First-principles data

At the HSEsol level, Ga_Sn (site 1 of 3) in AuSn4Sb3 [Pmn21] (1 in 16) shows a density of states within about 0.4 eV of the Fermi level of 0.171 states/eV per atom.